At the transition-state theory on ωB97M(2)//PBE0-D3(BJ) level, the gas-phase reaction SiH2Cl2 + NH3 → SiH2Cl(NH2) + HCl (remark: not checked against measurements; the barrier from the reactants' complex may be much higher) shows a log10(k′/s⁻¹), with k′ the pseudo-first-order rate constant at 100 Pa co-reactant and 200 °C of -2.4, a log10(k′/s⁻¹), with k′ the pseudo-first-order rate constant at 100 Pa co-reactant and 300 °C of -1.6 and a log10(k′/s⁻¹), with k′ the pseudo-first-order rate constant at 100 Pa co-reactant and 400 °C of -1.0. According to transition-state theory on CCSD(T)//PBE0-D3(BJ), the gas-phase reaction IrCl(CO)2 + H2 → IrH(CO)2 + HCl (remark: not checked against measurements; the saddle lies below the separated products; oxidative addition wasn't searched) has a log10(k′/s⁻¹), with k′ the pseudo-first-order rate constant at 100 Pa co-reactant and 200 °C of -2.7, a log10(k′/s⁻¹), with k′ the pseudo-first-order rate constant at 100 Pa co-reactant and 300 °C of -0.8 and a log10(k′/s⁻¹), with k′ the pseudo-first-order rate constant at 100 Pa co-reactant and 400 °C of 0.6. According to transition-state theory on CCSD(T)//PBE0-D3(BJ), the gas-phase reaction WF4 + H2 → WHF3 + HF (remark: not checked against measurements; the products need a change of spin; oxidative addition wasn't searched) has a log10(k′/s⁻¹), with k′ the pseudo-first-order rate constant at 100 Pa co-reactant and 200 °C of -11.6, a log10(k′/s⁻¹), with k′ the pseudo-first-order rate constant at 100 Pa co-reactant and 300 °C of -8.8 and a log10(k′/s⁻¹), with k′ the pseudo-first-order rate constant at 100 Pa co-reactant and 400 °C of -6.9. According to transition-state theory on ωB97M-V//PBE0-D3(BJ), the gas-phase reaction LaCp3 + H2O → LaCp2(OH) + CpH (remark: not checked against measurements; the saddle lies below the separated products; the barrier from the reactants' complex may be much higher) has a log10(k′/s⁻¹), with k′ the pseudo-first-order rate constant at 100 Pa co-reactant and 200 °C of -0.8, a log10(k′/s⁻¹), with k′ the pseudo-first-order rate constant at 100 Pa co-reactant and 300 °C of -0.1 and a log10(k′/s⁻¹), with k′ the pseudo-first-order rate constant at 100 Pa co-reactant and 400 °C of 0.4. According to transition-state theory on PBE0-D3(BJ), the gas-phase reaction WF6 + H2O → WF5(OH) + HF (remark: not checked against measurements; the barrier from the reactants' complex may be much higher) has a log10(k′/s⁻¹), with k′ the pseudo-first-order rate constant at 100 Pa co-reactant and 200 °C of -5.0, a log10(k′/s⁻¹), with k′ the pseudo-first-order rate constant at 100 Pa co-reactant and 300 °C of -3.6 and a log10(k′/s⁻¹), with k′ the pseudo-first-order rate constant at 100 Pa co-reactant and 400 °C of -2.7. At the transition-state theory on CCSD(T)//ωB97M-V level, the gas-phase reaction MoOBr4 + NH3 → MoOBr3(NH2) + HBr (remark: not checked against measurements; the barrier from the reactants' complex may be much higher) shows a log10(k′/s⁻¹), with k′ the pseudo-first-order rate constant at 100 Pa co-reactant and 200 °C of -3.2, a log10(k′/s⁻¹), with k′ the pseudo-first-order rate constant at 100 Pa co-reactant and 300 °C of -2.2 and a log10(k′/s⁻¹), with k′ the pseudo-first-order rate constant at 100 Pa co-reactant and 400 °C of -1.6. According to transition-state theory on ωB97M(2)//PBE0-D3(BJ), the gas-phase reaction Co(dmap)2 + H2O → Co(OH)(dmap) + Hdmap (dmap: 1-dimethylamino-2-propoxo) (remark: not checked against measurements; the saddle lies below the separated products; the products need a change of spin; the barrier from the reactants' complex may be much higher) has a log10(k′/s⁻¹), with k′ the pseudo-first-order rate constant at 100 Pa co-reactant and 200 °C of -4.1, a log10(k′/s⁻¹), with k′ the pseudo-first-order rate constant at 100 Pa co-reactant and 300 °C of -1.4 and a log10(k′/s⁻¹), with k′ the pseudo-first-order rate constant at 100 Pa co-reactant and 400 °C of -0.5. At the transition-state theory on ωB97M-V//PBE0-D3(BJ) level, the gas-phase reaction GaBr3 + HF → GaFBr2 + HBr (remark: not checked against measurements; the saddle lies below the separated products; the barrier from the reactants' complex may be much higher) shows a log10(k′/s⁻¹), with k′ the pseudo-first-order rate constant at 100 Pa co-reactant and 200 °C of 0.7, a log10(k′/s⁻¹), with k′ the pseudo-first-order rate constant at 100 Pa co-reactant and 300 °C of 1.2 and a log10(k′/s⁻¹), with k′ the pseudo-first-order rate constant at 100 Pa co-reactant and 400 °C of 1.5.